Calculated properties

Compound  Space group  Case  Theory  Remark  Result
the third transition state in the aqueous cleavage of the Ge-Ge bond of Ge(OH)2-Ge on an edge of a ten-atom cage cut from germanium and capped with H, as on a (100) face (a cluster model of germanium) by HF  -  3 further explicit waters, etchant at 1 mol/L, associative path; at this point: H transfer  B3LYP-D4/C-PCM  -  Ge–Ge(leaving group) distance 4.229 Å; imaginary-mode frequency νi (magnitude) 605 cm-1
Rh  Fm-3m  Mo migration by the vacancy mechanism, path: the lowest for long-range travel, on Rh's site, paired with a vacancy of Rh  RPBE  the same calculation in PBEsol missed its lab check  lowest principal value of the elastic dipole difference, saddle point minus orientation-averaged ground state (positive = expansive) -0.2 eV; middle principal value of the elastic dipole difference between the transition state and the orientational average of the ground state, positive for expansion 0.6 eV; largest principal value of the saddle-point elastic dipole tensor relative to the orientationally averaged ground-state dipole tensor (positive for lattice expansion) 9.6 eV
SiGe:Sb (F-43m, [Sb] = 1.5×10²¹ cm⁻³, 6.25% of the Ge sublattice)  -  ordered alloy, periodic array of neutral dopants, at the undoped r2SCAN lattice, no spin-orbit coupling  r2SCAN  the same calculation in HSE06 missed its lab check  optical effective mass for the same electron doping modeled by a rigid Fermi-level shift in the undoped host 0.393 m_0; bare plasma energy for the same number of electrons in the rigid bands of the undoped host 2.27 eV
OH-terminated amorphous SiO₂ (4.1 OH nm⁻²)  -  reaction O-H* + Ru(cymene)(chd) → O-Ru(cymene)(chd·H)* (Ru(cymene)(chd) = (1,3-cyclohexadiene)(p-cymene)ruthenium) at a full inhibitor layer of (dimethylamino)trimethylsilane (bound by SiMe3(NMe2) + H* → SiC3H9* + C2H7N; 2.8 per nm²), 1.45 nm² cell  optB88-vdW//r2SCAN+rVV10  not checked against measurements; a spectator ligand has slipped on or left its metal; one patch of a glass that a learned potential made; the slab has a lower form  ETS − E(separated reactants) 1.94 eV; activation energy Ea referenced to the adsorbed state 2.93 eV; change in transition-state energy due to the inhibitor (inhibited − uninhibited, most favorable site on each) 2.93 eV; reaction energy from the separated reactants to the adsorbed products 1.05 eV
the gas-phase oxidative addition Ir(acac) + H2O → IrH(acac)(OH)  -  acac: acetylacetonate  r2SCAN-D4//ωB97X-D3(BJ)  the same calculation in ωB97M-V missed its lab check on transition metals' reaction enthalpies  H(products) − H(reactants) at 298 K -190.7 kJ mol⁻¹
Ga3≡N• dangling bond near the SiO₂/polar GaN interfaces  -  0.8 Å into the GaN from interface 2, the N face, (000-1), of GaN against SiO2, total charge 0, reaction: N-H → bare N + H on a nearby anion  HSE06  one path at one site in one model; not checked against measurements  barrier for the forward reaction 1.40 eV; backward barrier 0.15 eV; total-energy change from initial to final state 1.26 eV
gas-phase reaction [Zn(NiPr2)2]2 → 2 Zn(NiPr2)2  -  -  ωB97M(2)//PBE0-D3(BJ)  not checked against measurements  enthalpy change of dissociation at 298 K 83.6 kJ mol⁻¹
monoclinic As2Se3  P21/c  interstitial N  DD-RSH-CAM  -  nearest-neighbour distance dNN of N (neighbour: Se), charge -1 1.84 Å